Computed values

Ru(0001)/Mg(0001) interface by r2SCAN+rVV10 => work of separation 3.06 J/m², shortest distance across 2.58 Å, contact potential 1.23 eV
Na(110)/Pt2B(10-10) interface by r2SCAN+rVV10 => work of separation 1.90 J/m², shortest distance across 2.84 Å, contact potential -2.53 eV
SrS2(001)/Ge(100) interface, fit 2 by r2SCAN+rVV10 => work of separation 1.74 J/m², shortest distance across 2.17 Å, interface dipole 1.05 eV
AcH2(110)/ZrC(100) interface by r2SCAN+rVV10 => work of separation 1.20 J/m², shortest distance across 2.76 Å, contact potential -2.33 eV
Zr5Te6(11-20)/Sb2Te2Se(0001) interface by r2SCAN+rVV10 (remark: this method failed a lab check: work of separation) => work of separation 0.649 J/m²
MgI2(01-11)/Ba2TiO4(001) interface by r2SCAN+rVV10 => work of separation 0.821 J/m², shortest distance across 1.93 Å, interface dipole 2.49 eV
P63mc CdSe(0001)A on Pnma Ca2Si(100), fit 3 by r2SCAN+rVV10 => work of separation 1.54 J/m², shortest distance across 2.60 Å, interface dipole 2.10 eV
Sr4As2O(001)/cubic SrZrO3(100) interface by r2SCAN+rVV10 => work of separation 0.971 J/m², shortest distance across 2.48 Å, interface dipole 0.432 eV